First-principles data

compound; space group; system; functional; formation energy [eV/atom]; expt.
KTaN2; R-3m; -; PBE; -0.8; -
Fr2BiNpO6; Fm-3m; -; r2SCAN; -2.1; -
cubic ordered RbMg0.5Cd0.5H3; #225; -; r2SCAN; -0.2; -
tetragonal CsInO2; #122; -; r2SCAN+rVV10; -1.7; -
tetragonal K2CuMnF6; #127; -; r2SCAN+U; -2.7; -
orthorhombic KMnWBr6; #17; -; r2SCAN+U+rVV10; -1.1; -
hexagonal hafnium mononitride; #194; -; r2SCAN; -1.9; HfN (Fm-3m): formation enthalpy -369.3 kJ/mol, or -1.914 eV/atom (298 K)
ZrReTc; R3m; -; r2SCAN; -0.4; -
BaCaGa4O8; Imm2; -; r2SCAN; -2.5; -
CsLiAlF5; P-6m2; -; r2SCAN; -3.4; -
rhombohedral Zr4P3; #166; -; r2SCAN+rVV10; -1.3; -
La2Zn8Al9; R-3m; -; r2SCAN; -0.2; -
orthorhombic Rb5Lu(O2)4; #23; -; r2SCAN; -1.4; -
Na2Mn(SO4)F2; C2/m; -; r2SCAN; -2.2; -
rhombohedral Hf2CuAl3; #166; -; r2SCAN; -0.5; -
tetragonal Ba5Pb3; #140; without spin polarization; r2SCAN; -0.7; -